Simulation summary

compound & space group & system & theory & remark & result \\
\hline
(Nd, Al) co-substituted perovskite CaTiO$_3$ (1 Nd on Ca sites and 1 Al on Ti sites per 8 formula units) & - & one SQS supercell relaxed to zero stress, P1 symmetry, a$_{pc}$ ≤ b$_{pc}$ ≤ c$_{pc}$, monodomain, fixed-strain response at T = 0 K & LDA & the same calculation in r2SCAN+rVV10 missed its lab check; the perovskite cell's tilts and polarity may come from its cation order; the cell is polar, so this may be a frozen ferroelectric's response; r2SCAN+rVV10 overestimates undoped CaTiO3's permittivity & average total (electronic + ionic) dielectric constant 109; static dielectric constant ε$_0$ in the a direction 99.8; static dielectric tensor component ε$_{bb}$ 121; total (ionic + electronic) dielectric constant in the c direction 106 \\
monoclinic HfO$_2$ & P2$_1$/c & nitrogen-niobium pair (N$_{O}$–Nb$_{Hf}$), energetically preferred configuration in each charge state & r²SCAN & the pair may not be bound; not checked against measurements & V$_{rel}$ (q = -2, E$_F$ = VBM) 7.0 Å3; relaxation volume in charge state -2 with the Fermi level at the conduction band minimum 5.3 Å3 \\
Si & - & boron-selenium pair (B$_{Si}$–Se$_{Si}$), charge 0, spin 1/2, about Cs symmetry, nucleus: Si with 4 Si at 2.36 Å, 8.07 Å from the atom with the most spin, mean of 2 alike & HSE06 & probably depends on the cell's size; the isotropic part lacks core polarization & ²⁹Si Fermi contact term -13.5 MHz; axial spin-dipolar term b of the ²⁹Si A-tensor (A∥ = a$_{iso}$ + 2b) -0.34 MHz \\
gaseous TeHI & - & name: hydridoiodotellurium & binary-encounter-Bethe (BEB) theory on G0W0 levels//ωB97X-D3(BJ) & not checked against measurements & total electron impact ionisation cross-section at 70 eV 11.4 Å²; total electron impact ionisation cross-section at 100 eV 10.3 Å²; total electron impact ionisation cross-section at 200 eV 7.30 Å²; total electron impact ionisation cross-section at 500 eV 3.93 Å²; total electron impact ionisation cross-section at 1000 eV 2.30 Å² \\